DFT results

With hybrid DFT (HSE06), we obtain for Ir on Hf's site in monoclinic HfO2 (space group P21/c) (net spin 0 μB at charge +1 and 1 μB at charge 0) (remark: the spin is unsure; a lower electronic state was found; the host also self-traps holes; such energies were too low in their lab check) a vertical optical emission energy, defect to valence band, charge 0 before capture of 0.29 eV and a vertical valence-band-to-defect transition energy, initial charge +1 of 3.12 eV.